Computed values

- Au5Zn2 [C2/c], (001) surface, d_slab = 11.0 Å: HSE12 (remark: doubtful: it includes the strain energy of another functional's geometry) surface energy γ 1.0 J m-2
- strontium digermanide [R-3m], (11-20) surface, d_slab = 4.1 Å: r²SCAN surface energy γ 0.6 J m-2
- CsRbO [R3m], (11-20) surface, 8.2 Å film: r²SCAN surface energy γ 0.3 J m-2
- orthorhombic calcium metagermanate perovskite, (001) surface, d_slab = 5.3 Å: PBEsol surface energy γ 1.0 J m-2